With r²SCAN with independent particles and r²SCAN's gap, at long wavelengths, we obtain for chalcopyrite zinc germanium phosphide (I-42d) (gap: own, wavelength: 589, thickness: 500) a long-wavelength refractive index (IPA) of 3.29 and a zero-frequency birefringence at the independent-particle level of 0.025. As measured, it has a refractive index of 3.14 (at 2300 nm) and a size of the birefringence of 0.04 (at 10600 nm).
Calculations on SnCd24Mg5Se30 (C2) (gap: own, wavelength: 589, thickness: 500) with r²SCAN with independent particles and HSEsol's gap, at long wavelengths yield a long-wavelength refractive index (IPA) of 2.48 and a zero-frequency birefringence at the independent-particle level of 0.006.
With r²SCAN with independent particles and HSE06's gap, at long wavelengths, we obtain for CsKAgNbS4 (C2/c) (gap: HSE06, wavelength: 589, thickness: 500) a long-wavelength refractive index (IPA) of 2.16 and a zero-frequency birefringence at the independent-particle level of 0.120.
Calculations on Gd8Si4O19 (P1) (gap: HSE06, wavelength: 589, thickness: 500) with r²SCAN with independent particles and HSE06's gap, at long wavelengths yield a long-wavelength refractive index (IPA) of 1.90 and a zero-frequency birefringence at the independent-particle level of 0.036.